DFT results

When an O atom (bonded to 2 Ga and 1 Zn; 3.83 Å from the defect) at interstitial H (charge +1; as a hydroxyl; nearest metals Ga at 2.3 Å, Zn at 2.4 Å, Zn at 2.4 Å, Ga at 2.7 Å and Ga at 3.0 Å) in amorphous indium gallium zinc oxide with an atomic ratio of In:Ga:Zn = 1:4:1 is calculated with LAK on r²SCAN geometries (remark: such values missed their lab check; a learned potential made the glass), the oxygen-17 quadrupolar coupling C_Q is 3.86 MHz.

We ran r²SCAN with semicore states on an O atom (bonded to 2 In and 2 Zn at 1.96 to 2.58 Å) in amorphous In-Zn oxide (In:Zn = 2:1) (defect-free, quenched sample 8) (remark: such values missed their lab check; a learned potential made the glass) and found that its oxygen-17 quadrupolar coupling C_Q is 2.73 MHz.

When an O atom (bonded to 2 In and 2 Zn; 2.64 Å from the defect) at interstitial H (charge -1; as H on metal; nearest metals Zn at 1.7 Å, In at 2.0 Å, Zn at 2.8 Å, In at 3.3 Å and Zn at 3.4 Å) in amorphous indium gallium zinc oxide with an atomic ratio of In:Ga:Zn = 1:1:4 is calculated with LAK on r²SCAN geometries (remark: such values missed their lab check; a learned potential made the glass; usually not the lowest form at this charge), the oxygen-17 quadrupolar coupling C_Q is -2.08 MHz.

We ran DFT-r2SCAN on an O atom (bonded to 2 Ga and 1 Zn; 2.68 Å from the defect) at an O vacancy (charge 0; the missing O was bonded to 2 Ga and 1 Zn; nearest metals Ga at 1.5 Å, Ga at 1.7 Å, Ga at 3.5 Å, Ga at 3.6 Å and Zn at 3.6 Å) in amorphous Ga-Zn oxide (Ga:Zn = 1:1) (remark: such values missed their lab check; a learned potential made the glass; includes a lasting rearrangement of the glass) and found that its oxygen-17 quadrupolar coupling C_Q is 5.03 MHz and its EFG asymmetry parameter η is 0.18.

We ran LAK on r²SCAN geometries on an O atom (bonded to 3 In and 1 Zn at 2.03 to 2.40 Å) in amorphous indium gallium zinc oxide with an atomic ratio of In:Ga:Zn = 2:1:2 (pristine, quenched model 7) (remark: such values missed their lab check; a learned potential made the glass) and found that its oxygen-17 quadrupolar coupling C_Q is 4.36 MHz.

We ran LAK on r²SCAN geometries on an O atom (bonded to 2 Ga and 1 Zn; to 3 Ga and 1 Zn without the defect; 3.21 Å from the defect) at interstitial H (charge -1; as H on metal; nearest metals Zn at 1.7 Å, Ga at 1.7 Å, Ga at 2.6 Å, Ga at 2.6 Å and Ga at 3.3 Å) in amorphous Ga-Zn oxide (Ga:Zn = 5:1) (remark: such values missed their lab check; a learned potential made the glass; usually not the lowest form at this charge) and found that its oxygen-17 quadrupolar coupling C_Q is -2.67 MHz.

When an O atom (bonded to 4 In; 3.20 Å from the defect) at an O vacancy (charge +2; the missing O was bonded to 4 In; nearest metals In at 2.3 Å, In at 2.5 Å, In at 2.6 Å, In at 2.9 Å and In at 3.2 Å) in amorphous indium gallium zinc oxide with an atomic ratio of In:Ga:Zn = 3:2:1 is calculated with LAK on r²SCAN geometries (remark: such values missed their lab check; a learned potential made the glass), the oxygen-17 quadrupolar coupling C_Q is -2.46 MHz.

We ran r²SCAN with semicore states on an O atom (bonded to 1 In and 2 Ga at 1.97 to 2.11 Å) in amorphous In-Ga-O with In:Ga = 1:2 (pristine, quenched model 3) (remark: such values missed their lab check; a learned potential made the glass) and found that its oxygen-17 quadrupolar coupling C_Q is 3.77 MHz.

We ran LAK on r²SCAN geometries on an O atom (bonded to 1 In and 3 Zn; 3.83 Å from the defect) at an O vacancy holding two H (charge +2; as one H on metal and a hydroxyl; the missing O was bonded to 4 Zn; nearest metals Zn at 1.9 Å, Zn at 2.0 Å, Zn at 2.2 Å, Zn at 2.4 Å and Zn at 2.7 Å) in amorphous In-Zn-O with In:Zn = 1:5 (remark: such values missed their lab check; a learned potential made the glass) and found that its oxygen-17 quadrupolar coupling C_Q is 2.49 MHz.

When an O atom (bonded to 2 In and 1 Zn at 1.89 to 2.12 Å) in amorphous indium gallium zinc oxide with an atomic ratio of In:Ga:Zn = 5:1:3 (pristine, quenched model 5) is calculated with LAK on r²SCAN geometries (remark: such values missed their lab check; a learned potential made the glass), the oxygen-17 quadrupolar coupling C_Q is 3.93 MHz.

We ran HSE06 on r²SCAN geometries on an O atom (bonded to 3 Zn; 3.89 Å from the defect) at interstitial H (charge -1; as H on metal; nearest metals Zn at 1.6 Å, Zn at 1.7 Å, Zn at 2.0 Å, Zn at 2.7 Å and Zn at 3.4 Å) in amorphous Ga-Zn-O with Ga:Zn = 1:2 (remark: such values missed their lab check; a learned potential made the glass; usually not the lowest form at this charge; the sign means little, as η is near 1) and found that its oxygen-17 quadrupolar coupling C_Q is 4.16 MHz.

We ran DFT-r2SCAN on an O atom (bonded to 3 In; 3.16 Å from the defect) at interstitial H (charge -1; as a hydroxyl; nearest metals In at 2.6 Å, In at 2.6 Å, In at 2.6 Å, Ga at 2.7 Å and Zn at 2.9 Å) in amorphous In-Ga-Zn oxide (In:Ga:Zn = 5:1:6) (remark: such values missed their lab check; a learned potential made the glass; it may ionize in a larger cell; metals trap two of the electrons, and in HSE06 such forms are almost never as stable as charge +1; includes a lasting rearrangement of the glass) and found that its oxygen-17 quadrupolar coupling C_Q is 5.72 MHz and its EFG asymmetry parameter η is 0.51.